Calculated properties

According to G0W0@ωB97X-D3(BJ)//ωB97X-D3(BJ), gaseous Ta(NtBu)(NEtMe)3 (name: (tert-butylimido)tris(ethylmethylamido)tantalum (TBTEMT)) (remark: not checked against measurements) has a negative of the energy of occupied level 31 relative to vacuum, counted from the highest, degenerate levels grouped of 27.0 eV.